Computed values

Crystal & Symmetry & Functional & Quadrupole coupling size (Sb) [MHz] & Highest NQR line (Sb) [MHz] \\
\hline
Mn2Na3SbO6 & C2/m & r2SCAN+U & 23.2 & 6.21 \\